Calculated properties

crystal  symmetry  case  theory  remark  specific surface energy [J/m2]  lab value
(100)-oriented ZrNiSi2 surface  Pmn21  7.7 Å film  DFT-PBE  doubtful: it includes the strain energy of another functional's geometry  1.30  -
(0001)-oriented hcp gold surface  P63/mmc  12.2 Å film  SevenNet-0 (machine-learned potential)  -  0.70  Au (fcc, Fm-3m): mean surface energy = 1.4 J/m²
(11-20)-oriented Pb3S2Se surface  P-3m1  8.4 Å film  PET-OMat-S (machine-learned potential)  -  0.24  -
LaSbTe  P4/nmm  (100) surface, 6.6 Å film  MACE-MPA-0 (machine-learned potential)  -  0.83  -
(100)-oriented InAlP2 surface  P-4m2  18.0 Å film  DFT-PBEsol  -  0.82  -
(001)-oriented cristobalite silica surface  P41212  7.0 Å film  DFT-PBE  doubtful: it includes the strain energy of another functional's geometry  1.96  SiO2 (phase not stated): mean surface energy = 0.287 J/m²
(010)-oriented C49 hafnium digermanide surface  -  22.1 Å film  DFT-PBE  doubtful: it includes the strain energy of another functional's geometry  1.17  -
PdSe2  Pa-3  (001) surface, 12.4 Å film  DFT-PBE  -  0.20  -
molybdenum mononitride (MoN)  P63/mmc  (10-10) surface plane, 9.8 Å film  DFT-r2SCAN  doubtful: it includes the strain energy of another functional's geometry  2.14  -
(11-20)-oriented NbGeCSi surface  P3m1  3.7 Å film  DFT-PBE  -  1.22  -
potassium yttrium tetrafluoride (KYF4)  R-3m  (11-20) surface plane, 5.9 Å film  rev-vdW-DF2  doubtful: it includes the strain energy of another functional's geometry  0.53  -
(001)-oriented FeSi-type chromium monosilicide surface  -  11.4 Å film  SevenNet-0 (machine-learned potential)  -  1.79  -